Simulation summary

Q: What does HSE06+D3 give for carbon dioxide (space group R-3c) (at p = 1 GPa)?
A: The computed band gap is 8.47 eV.

Task: estimate the AM05 result for MnGaGe (space group P4/nmm) (NSP calculation).
Answer: computed band gap 0.00 eV

Q: What does r2SCAN give for Zr3CO (space group R-3) (at the lattice parameters of Zr3NO)?
A: The computed band gap is 0.00 eV.

Task: estimate the HSE06+D3 result for C6H8B2Se4 (space group P-1).
Answer: computed band gap 3.22 eV

Task: estimate the HSE06+D3(BJ) result for HfPtTe4 (space group C2/m).
Answer: computed band gap 0.00 eV

Task: estimate the HSE06 result for KBaTa2O6 (space group Fm-3m).
Answer: computed band gap 0.00 eV

Task: estimate the HSE06+D3 result for ZrSnS2Se2 (space group P-3m1).
Answer: computed band gap 1.37 eV

Q: What does optB88-vdW give for IAtCl2 (space group P-1) (at p = 1.5 GPa)?
A: The computed band gap is 0.56 eV.